DFT results

1. carbon-doped oxide (SiCOH) with two CH3 for every three Si (amorphous Si27C18O45H54 model), one CH4 molecule, at one cell's bottleneck, centred 2.17 Å from the nearest atom of the undisturbed glass, closest contact H to H 2.23 Å: transition-state theory on r2SCAN+rVV10 (remark: not checked against measurements; the glass is a bond-switching model; uncertain by an order of magnitude or more; a real film may be far more permeable) log10 of the permeability in mol/(m s Pa) (that cell's, dilute gas, 25 °C) -17.3, log10 of the permeability in mol/(m s Pa) (that cell's, dilute gas, 200 °C) -16.1, log10 of the permeability in mol/(m s Pa) (that cell's, dilute gas, 400 °C) -15.4
2. amorphous SiO2 of low density, one Ne atom, at one cell's bottleneck, centred 2.95 Å from the nearest atom of the undisturbed glass, closest contact Ne to O 2.96 Å: transition-state theory on r2SCAN+rVV10 (remark: not checked against measurements; the glass is a bond-switching model; may be far too high, as there is hardly a barrier; the top is approximate, as no saddle converged; uncertain by an order of magnitude or more; a real film may be far more permeable) log10 of the permeability in mol/(m s Pa) (that cell's, dilute gas, 25 °C) -11.4, log10 of the permeability in mol/(m s Pa) (that cell's, dilute gas, 200 °C) -11.7, log10 of the permeability in mol/(m s Pa) (that cell's, dilute gas, 400 °C) -11.9, log10 of the permeability in mol/(m s Pa) (that cell's, dilute gas, 900 °C) -12.0
3. Si32C16O48H32 model of organosilicate glass (SiCOH) in which one bridge in four is CH2, one NH3 molecule: transition-state theory on PBE0-D3(BJ) on r2SCAN+rVV10 geometries (remark: not checked against measurements; the glass is a bond-switching model; uncertain by an order of magnitude or more; a real film may be far more permeable; in some cells a lower path may be missing, or the top is approximate, as no saddle converged, or what the saddle joins is unconfirmed) log10 of the permeability in mol/(m s Pa) (dilute gas, 200 °C, median over 5 cells) -18.8, log10 of the permeability in mol/(m s Pa) (dilute gas, 400 °C, median over 5 cells) -17.5
4. FSG dielectric (SiOF) with [F] = 7 at.% (Si36F8O68), one NH3 molecule: transition-state theory on r2SCAN on r2SCAN+rVV10 geometries (remark: not checked against measurements; the glass is a bond-switching model; may hold only below about 10^5 Pa; uncertain by an order of magnitude or more; a real film may be far more permeable; in some cells a lower path may be missing) log10 of the permeability in mol/(m s Pa) (dilute gas, 25 °C, median over 5 cells) -24.8